formula & symmetry & system & functional & remark & result \\
\hline
dipotassium tetrabromopalladate & #123 & substitutional copper on the palladium site, x_Cu = 16.7% & HSE06 & - & total spin magnetic moment of the cell 1 μ_B; highest spin moment of any atom 0.518 μ_B \\
Cs$_3$I$_4$La$_3$Si$_2$ & #9 & substitutional calcium on the lanthanum site (site 1 of 3), site fraction 1/6 & r2SCAN & - & total spin magnetic moment of the cell 1 μ_B; highest spin moment of any atom 0.182 μ_B \\
Al$_2$As$_2$GaP & #156 & substitutional silicon on the arsenic site (next to 4 Al), site fraction 1/8 & PBE & doubtful: the moment doesn't fit the electron count, so bands are partly filled on this k-mesh & total spin magnetic moment of the cell 0.504 μ_B; highest spin moment of any atom 0.064 μ_B \\
sodium hexafluorobismuthate & #225 & neutral native bismuth interstitial, supercell size: 32 atoms & PBEsol & doubtful & total spin magnetic moment of the cell 0.222 μ_B; highest spin moment of any atom 0.013 μ_B \\
O$_6$SnSr$_2$Zr & #87 & substitutional sodium on the strontium site, site fraction 1/6 & PBEsol & doubtful: the moment doesn't fit the electron count, so bands are partly filled on this k-mesh & total spin magnetic moment of the cell 0.765 μ_B; highest spin moment of any atom 0.063 μ_B \\
Cd$_5$HgS$_3$Te$_3$ & #156 & substitutional antimony on the tellurium site (site 2 of 3), site fraction 1/9 & PBEsol & doubtful: the moment doesn't fit the electron count, so bands are partly filled on this k-mesh & total spin magnetic moment of the cell 0.739 μ_B; highest spin moment of any atom 0.107 μ_B \\
FLi$_4$N & #88 & neutral fluorine vacancy defect, supercell size: 24 atoms & r2SCAN & - & total spin magnetic moment of the cell 1 μ_B; highest spin moment of any atom 0.047 μ_B \\
In4TeSe2S & P3m1 & P substituting for S, 1 in 4 & PBE+D3(BJ) & doubtful: the moment doesn't fit the electron count, so bands are partly filled on this k-mesh & total spin magnetic moment of the cell 0.708 μ_B; highest spin moment of any atom 0.091 μ_B \\
tetragonal lead(II) titanate & #99 & substitutional indium on the lead site, x_In = 16.7% & RPBE+U & - & total spin magnetic moment of the cell 0.999 μ_B; highest spin moment of any atom 0.408 μ_B \\
tin difluoride & #92 & substitutional gallium on the tin site, site fraction 1/8 & PBEsol & - & total spin magnetic moment of the cell 1 μ_B; highest spin moment of any atom 0.559 μ_B \\
ordered Si$_{0.375}$Ge$_{0.625}$ & #156 & substitutional phosphorus on the germanium site (site 3 of 5), x_P = 20% & AM05 & doubtful & total spin magnetic moment of the cell 0.206 μ_B; highest spin moment of any atom 0.089 μ_B \\
C$_2$SnZr & #156 & neutral zirconium vacancy defect (site 3 of 4), supercell size: 48 atoms & PBE & doubtful & total spin magnetic moment of the cell 0.187 μ_B; highest spin moment of any atom 0.033 μ_B \\
ordered Ga$_{0.6}$Al$_{0.4}$As$_{0.8}$Sb$_{0.2}$ & #8 & neutral aluminum vacancy defect (next to 4 As), supercell size: 30 atoms & PBEsol & doubtful: the moment doesn't fit the electron count, so bands are partly filled on this k-mesh & total spin magnetic moment of the cell 0.554 μ_B; highest spin moment of any atom 0.076 μ_B \\
rutile titanium(IV) oxide & - & neutral titanium vacancy defect, supercell size: 24 atoms & PBEsol & - & total spin magnetic moment of the cell 3.986 μ_B \\
ordered HfGe$_{0.5}$Si$_{0.5}$O$_4$ & #5 & substitutional tantalum on the hafnium site (site 2 of 2), site fraction 1/4 & LDA & - & total spin magnetic moment of the cell 1 μ_B; highest spin moment of any atom 0.428 μ_B \\
dicalcium nitride hydride & #164 & substitutional oxygen on the nitrogen site, site fraction 1/9 & PBE & doubtful & total spin magnetic moment of the cell 0.334 μ_B; highest spin moment of any atom 0.003 μ_B \\
ordered Ge$_{1.5}$Si$_{1.5}$N$_4$ & #174 & neutral germanium vacancy defect, supercell size: 28 atoms & WC & - & total spin magnetic moment of the cell 3.947 μ_B; highest spin moment of any atom 0.814 μ_B \\
dinickel orthosilicate spinel & - & substitutional aluminum on the silicon site, site fraction 1/4 & PBEsol & - & total spin magnetic moment of the cell 15.01 μ_B; highest spin moment of any atom 1.510 μ_B \\
ordered W$_{0.25}$Mo$_{0.75}$SeTe & #44 & neutral molybdenum-on-tellurium antisite (next to 3 Mo), supercell size: 24 atoms & rVV10 & doubtful & total spin magnetic moment of the cell 0.220 μ_B; highest spin moment of any atom 0.094 μ_B \\
zinc metatitanate & #33 & substitutional aluminum on the titanium site, site fraction 1/8 & PBE+U & - & total spin magnetic moment of the cell 0.921 μ_B; highest spin moment of any atom 0.156 μ_B \\
NbO$_8$Si$_2$Y & #82 & substitutional nitrogen on the oxygen site (site 1 of 2), site fraction 1/16 & AM05 & - & total spin magnetic moment of the cell 1 μ_B; highest spin moment of any atom 0.596 μ_B \\
Cl$_2$NbS$_2$ & #12 & neutral lithium interstitial defect, supercell size: 30 atoms & HSE06 & doubtful & total spin magnetic moment of the cell 1 μ_B \\
Al3BN4 & P-42m & neutral H interstitial, under +2.4% of biaxial strain in the (001) plane, 32-atom cell & PBEsol & doubtful: the moment doesn't fit the electron count, so bands are partly filled on this k-mesh & total spin magnetic moment of the cell 0.785 μ_B; highest spin moment of any atom 0.149 μ_B \\
normal spinel cobalt gallate & - & neutral lithium interstitial defect, supercell size: 28 atoms & PBE & - & total spin magnetic moment of the cell 0.925 μ_B; highest spin moment of any atom 2.514 μ_B \\
α-quartz silicon(IV) oxide & - & substitutional gallium on the silicon site, site fraction 1/9 & PBE+D3(BJ) & - & total spin magnetic moment of the cell 1 μ_B; highest spin moment of any atom 0.188 μ_B \\
Se$_4$SnTi & #156 & substitutional chlorine on the selenium site (site 3 of 4), site fraction 1/16 & PBE+D3(BJ) & doubtful: the moment doesn't fit the electron count, so bands are partly filled on this k-mesh & total spin magnetic moment of the cell 0.897 μ_B; highest spin moment of any atom 0.244 μ_B \\
GaAl6N7 & R3m & Hg substituting for Al (site 4 of 6), 5.56% Hg & PBEsol & - & total spin magnetic moment of the cell 0.953 μ_B; highest spin moment of any atom 0.186 μ_B \\
In3Ga2AlN6 & Cm & neutral Ga vacancy (site 2 of 2), 36-atom cell & PBEsol & doubtful: the moment doesn't fit the electron count, so bands are partly filled on this k-mesh & total spin magnetic moment of the cell 2.876 μ_B; highest spin moment of any atom 0.474 μ_B \\
C & Fd-3m & neutral H interstitial, 54-atom cell & PBEsol & doubtful & total spin magnetic moment of the cell 0.481 μ_B; highest spin moment of any atom 0.059 μ_B \\
MgCuO3 & R-3 & neutral Mg vacancy, 40-atom cell & r2SCAN & - & total spin magnetic moment of the cell 6 μ_B; highest spin moment of any atom 0.852 μ_B \\
Na$_3$O$_3$Sb & #217 & neutral sodium vacancy defect, supercell size: 28 atoms & PBE & - & total spin magnetic moment of the cell 0.995 μ_B; highest spin moment of any atom 0.121 μ_B \\
diamond cubic Si & Fd-3m & neutral Si vacancy, 54-atom cell & HSE06 & - & total spin magnetic moment of the cell 2 μ_B; highest spin moment of any atom 0.159 μ_B \\